1. Ca-doped InAs (F-43m, 5.6×10²⁰ cm⁻³, 3.12% of In sites substituted), periodic impurity array (q = 0), undoped r2SCAN+rVV10 latt. params., w/o SOC: DFT-r2SCAN (remark: the same calculation in HSE06 missed its lab check) calculated ΔEg (undoped host, same hole density, jellium background) 0.010 eV, increase in the optical gap ΔEg,opt (undoped host, equal hole density in jellium) 0.405 eV, hole effective mass from the plasma frequency (undoped host in jellium, same p) 0.476 m0, unscreened intraband plasma energy ħω_p of the undoped host cell charged with an equal number of holes in jellium 1.27 eV
2. Nb at the Rh(111)/α-Al2O3(0001) coincidence interface with Al-terminated α-Al2O3, solute in place of Rh, 3.2 Å away from the interface plane, areal density one solute per 0.75 nm², 3:1 cell matching, rotation angle 30°, Al2O3 in-plane strains of -2.2% and -2.2%: DFT-r2SCAN (remark: not checked against measurements; an idealized interface, with no sites tried inside the Al2O3; the cell's two interfaces act on each other across the thin layer; a lower structure may exist; the host has moments that may be an artifact) dopant or impurity segregation energy, bulk Rh substitutional site as zero (negative if trapped) -0.33 eV
3. Si(110), with one H on each top Si atom, after replacing 9.6 H per nm² by I, reaction H(surface) + HI(g) → I(surface) + H2(g), 1.25 nm² cell: r2SCAN+rVV10 (remark: this method missed its lab check on metals; a rebuilt layer, which a real surface needn't reach) avg. reaction energy, zero to current coverage -0.51 eV, mean energy of reaction for raising the coverage from 7.2 per nm² to this value -0.09 eV
4. LiNbO3 (R3c), (10-11) slab, LiNbO3-type structure, 16.9 Å slab, relaxed in the 1×1 cell, a corrugated cut whose sides interlock by 0.60 Å, with O outermost on both sides, on one of the slab's two faces, for the outermost O atom: DFT-r2SCAN (remark: may depend on the slab's thickness; the slab may have begun to change phase, so it may depend on the thickness) surface-normal shift from the bulk lattice site (positive toward the vacuum, lower of 2 different values) -0.50 angstrom, Δz relative to the bulk site, outward positive, highest of 2 distinct values 0.14 angstrom, parallel (in-plane) displacement relative to the bulk-terminated site, smallest of its 2 distinct values 1.52 angstrom, in-plane shift from the bulk-terminated position, upper of its 2 distinct values 1.87 angstrom, q_Bader (lower of 2 distinct values) -1.19 e, net Bader charge, the higher of its 2 different values -0.92 e